Computed values

| Crystal | Symmetry | Functional | Reflectance (450 nm) [%] | Reflectance (550 nm) [%] | Reflectance (633 nm) [%] | Reflectance (650 nm) [%] |
|---|---|---|---|---|---|---|
| Mo2GeB | P63/mmc | r2SCAN | 43 | 48 | 56 | 57 |